Computed values

Crystal & Symmetry & Method & Remark & Energy of mixing from S and Se in the P3121 structure [meV/atom] \\
\hline
Se2S & C2 & PBE+D3(BJ) & doubtful: the cell and its end members may not have kept one structure & 24.54 \\